DFT results

amorphous In-Ga-Zn oxide (In:Ga:Zn = 3:1:2), In atom (with a share of the trapped electrons; neighbours O at 2.16, 2.30, 2.44, 2.47 and 2.56 Å; nearest metal Zn at 2.69 Å; 1.86 Å from the defect) at an O vacancy holding one H (charge -1; as H on metal; the missing O was bonded to 1 In and 2 Zn; nearest metals Zn at 1.8 Å, In at 1.9 Å, Zn at 1.9 Å, In at 3.1 Å and Ga at 3.5 Å) by r²SCAN (remark: such values missed their lab check, which had only other elements; a learned potential made the glass; it may ionize in a larger cell; metals trap two of the electrons, and in HSE06 such forms are almost never as stable as charge +1) => quadrupole coupling C_Q of ¹¹⁵In -416 MHz, field-gradient asymmetry η 0.21